Computed values

r2SCAN meta-GGA run on HfTi2 (space group P6/mmm) finished: computed band gap = 0.00 eV